Compound, Case, Theory, Remark, Free energy of the seventh TS referenced to infinitely separated reactants (Si–N breaks) at 25 °C [kJ mol⁻¹], ΔG_PC relative to isolated reactants (T = 25 °C) [kJ mol⁻¹]
the aqueous cleavage of the Si-N bond of Si(NH2)2(OH)-NHSiH3 (a cluster model of silicon nitride) by HF, "6 further explicit waters, etchant at 1 mol/L, associative path", ωB97M-V/C-PCM//B3LYP-D4, this method missed its lab check, -11.3, -63.2